Computed values

Q: What does DFT (PBEsol) give for the band of the bend of GeH bonded to Ge and two Si (2 modes per cell) at the reacting site after the step PH3(g) → PH2* + H* (at the two atoms of one dimer (bare Ge and bare Ge)) on clean Si(001)-2×1 (2.4 nm² cell) (remark: not checked against measurements; the product may have lower forms; rough, from few k-points)?
A: The infrared intensity (per cell, summed over both in-plane directions) is 850 km/mol.